Simulation summary

## Sc-substituted wurtzite AlN (16.7% cation-site substitution), (0001) epitaxial film, +1% biaxial strain, alloy modeled by one Al40Sc8N48 SQS
r2SCAN+rVV10 results
remark: not checked against measurements
static relative permittivity εr normal to c at constant strain: 8.76
static k value along c at fixed strain: 11.40

## copper dialuminide (CuAl2) in I4/mcm, interstitial He (He_i) diffusion, at the highest-energy saddle point for 3D diffusion, He coordinated by 4 Al and 2 Cu
r2SCAN results
nearest He–Al separation: 2.05 Å
nearest He–Cu separation: 2.38 Å
distance between the He atom and the closest Al site of the perfect lattice: 1.61 Å
helium hopping distance: 2.41 Å

## SiGe (F-43m) with P on 0.926% of the Ge sites (2.2×10²⁰ cm⁻³), ordered alloy, periodic array of neutral dopants, at the undoped r2SCAN lattice, no spin-orbit coupling
LAK on r2SCAN geometries results
remark: not checked against measurements
Ec(L) − E_CBM in the undoped host: 0.451 eV

## gas-phase reaction AuF → Au + F
PBE0-D3(BJ) results
Au-F bond length to the leaving ligand in the reactant: 1.927 Å
total WMBO to the leaving ligand: 0.69
k_rel (relaxed force constant) of the bond undergoing dissociation: 308 N/m
Q_Bader(L), L = leaving ligand, reactant geometry: -0.56 e
vertical electronic dissociation energy (unrelaxed fragments): 278 kJ/mol